DFT results

La4RuZn in C2/c, monoclinic
functional: r2SCAN
mean Bader basin volume (La): 30.1 Å³
mean Bader basin volume (Ru): 34.9 Å³
mean Bader basin volume (Zn): 36.3 Å³

YIr2GaB in Cmcm
functional: r2SCAN
mean Bader basin volume (Y): 14.8 Å³
mean Bader basin volume (Ir): 22.3 Å³
mean Bader basin volume (Ga): 12.7 Å³
mean Bader basin volume (B): 9.4 Å³

NiRu3As6P2 in P2/m, monoclinic
functional: r2SCAN
shear modulus: 105 GPa
Young's modulus: 257 GPa
Poisson ratio: 0.23
density: 7.51 g/cm³
hydrostatic bulk modulus: 154 GPa
universal anisotropy index: 0.56

SnSi23 in Pm-3n
functional: r2SCAN
states at Fermi level with spin-orbit coupling: 0.19 per eV per atom

Cs2ThI2Br4 in I4/mmm, tetragonal
functional: HSE06
calculated least direct gap: 4.48 eV
calculated band gap with spin-orbit coupling: 4.19 eV
calculated least direct gap with spin-orbit coupling: 4.19 eV

Ra2PbF6 in Immm, orthorhombic
functional: r2SCAN
mean Bader basin volume (Ra): 27.9 Å³
mean Bader basin volume (Pb): 21.8 Å³
mean Bader basin volume (F): 16.3 Å³

SiBr2F10 in P21/c, monoclinic
functional: HSE06
calculated band gap: 5.0 eV

LaYSi in I4/mmm, tetragonal
functional: r2SCAN
site moments (La): 0.25 μB
site moments (Y): 0.15 μB
site moments (Si): -0.05 μB